Calculated properties

ScTaO₄ (P2₁), (001) slab, 10.3-Å-thick slab
functional: DFT-r2SCAN
computed bandgap energy: 3.71 eV

CaPt₂O₄ (P4₂/mmc), neutral N at an interstitial site (Nᵢ), periodic cell with 28 atoms
functional: DFT-r2SCAN
displacement d_max of the most displaced host atom: 2.492 Å

Ca₂MgNi₂ (Immm)
functional: DFT-r2SCAN
density of states N(E) averaged over approximately E_F ± 0.2 eV: 0.470 states/eV per atom

Nb₄GaC₂P (P-6m2), neutral P monovacancy (V_P), 32-atom host supercell, chemical potentials taken from the elemental phases
functional: MACE-MPA-0 (machine-learned potential)
ΔE_f: 2.40 eV

BaSr₂Sc₂O₆ (I4/mmm)
functional: HSEsol
computed bandgap energy: 3.28 eV

Hf₆RuGa₂ (P-62m)
functional: DFT-HSE06
density of states N(E) averaged over approximately E_F ± 0.4 eV: 0.728 states/eV per atom

La2Zn4GaAl3 (P-4m2), neutral Ga-on-Zn antisite (site 3 of 3), 30-atom cell
functional: DFT-PBEsol
density of states N(E) averaged over approximately E_F ± 0.4 eV: 0.293 states/eV per atom

TaNiSi (R-3m), Zn at the Si position (Zn_Si), sublattice concentration 1/8
functional: DFT-HSE06
remark: doubtful: it includes the strain energy of another functional's geometry
ΔE_sub: 1.23 eV

Sr₃CuSn₃ (P-1), neutral H at an interstitial site (Hᵢ), periodic cell with 28 atoms
functional: DFT-r2SCAN
density of states N(E) averaged over approximately E_F ± 0.4 eV: 0.350 states/eV per atom

Zr2VSe6 (R-3)
functional: MACE-MPA-0 (machine-learned potential)
remark: doubtful: it includes the strain energy of another functional's geometry
ΔE_f: -1.05 eV/atom

Mg3ZrCu8 (P3m1)
functional: DFT (LDA)
density of states N(E) averaged over approximately E_F ± 0.4 eV: 0.432 states/eV per atom

Ca₃V₂O₈ (C2/m), W at the vanadium position (W_V), sublattice concentration 1/8
functional: DFT-HSE06
remark: doubtful: the cell isn't fully relaxed
ΔE_sub: 2.26 eV

YInSnBr₆ (P312), (11-20) slab, 14.8-Å-thick slab
functional: DFT-PBEsol
IP: 6.03 eV

Mg₆IrZn (I4/mmm), Cd at the Zn position (Cd_Zn), sublattice concentration 1/9
functional: DFT-PBEsol
density of states N(E) averaged over approximately E_F ± 0.4 eV: 0.318 states/eV per atom

PdGaAl (I4mm), (100) slab, 10.0-Å-thick slab
functional: DFT-HSE06
density of states N(E) averaged over approximately E_F ± 0.2 eV: 0.200 states/eV per atom

LiBa4B3N6 (Im-3m)
functional: DFT-HSE06
computed bandgap energy: 3.27 eV